Calculated properties

TPSS predicts that PdAuAgIn intermetallic (space group Pmmm, #47) has a ΔHf of -0.3 eV per atom. PBEsol predicts that CuIn3P2S2 (space group P-4m2) (remark: without LO-TO splitting) has a highest Γ-point phonon frequency of 335 cm-1. mBEEF gives Ag2HgGeS4 (space group I-42m) (-1% biaxial strain in the (001) plane) a strain energy of 1.080 meV per atom and an average in-plane stress (tensile positive) of -0.664 GPa. optB88-vdW gives YLuH4 (yttrium lutetium hydride) (space group P4/nmm, #129) (2 + 2 superlattice) a ΔHf of -0.8 eV per atom. PBEsol predicts that NaLaOS (space group P4/nmm, #129) has a ΔHf of -2.3 eV per atom. PBEsol predicts that ScCu4Cd (space group F-43m) (-2.4% biaxial strain in the (110) plane) (remark: without LO-TO splitting) has a highest Γ-point phonon frequency of 337 cm-1. PBEsol predicts that Hf3ZrN4 (space group Pmm2) has a bulk resistivity at room temperature of 15 μΩ-cm. SCAN predicts that Sc3GeO (space group Pm-3m, #221) (on the lattice of Sc3SnO) has a calculated energy gap of 0.0 eV.